Computed values

Cs2CdAsH (space group P21/m), (100) surface, 7.2 Å film
functional: DFT-HSE06
calculated VBM–CBM gap: 1.7 eV

MoPd$_{4}$ (space group R$\bar{3}$m)
functional: vdW-DF3-opt1
calculated VBM–CBM gap: 0.0 eV

CCoLa (space group P2$_{1}$/c), (0 1 0) surface, 9.3 Å film
functional: DFT-HSE06
calculated VBM–CBM gap: 0.0 eV

Co$_{4}$Cu, thin (110)-oriented layer, about 12 Å thick ({210} on the underlying cubic axes), with Ru for the outermost Co
functional: DFT-r2SCAN
calculated VBM–CBM gap: 0.0 eV

F$_{6}$NaNiRb$_{2}$ (space group Fm$\bar{3}$m), (1 1 0) surface, 11.8 Å film
functional: DFT-HSE06
remark: doubtful: the result may owe much to the strain of another method's geometry
calculated VBM–CBM gap: 0.8 eV

Li2YO6I (space group R-3)
functional: DFT-HSE06
calculated VBM–CBM gap: 5.1 eV

orthorhombic lanthanum gallate (space group Pnma)
functional: TM
calculated VBM–CBM gap: 3.9 eV
experiment: band gap = 4.4 eV (orthorhombic perovskite)

Ga$_{2}$Ni$_{5}$Sb (space group I4/mmm), (1 0 0) surface, 3.7 Å film
functional: PBEsol+DMFT
calculated VBM–CBM gap: 0.0 eV